Computed values

Crystal, Symmetry, Case, Method, net magnetic moment of the vacancy supercell relative to the pristine supercell [Bohr magnetons]
CaIrO₄, P2₁, neutral O vacancy, r²SCAN, 0.67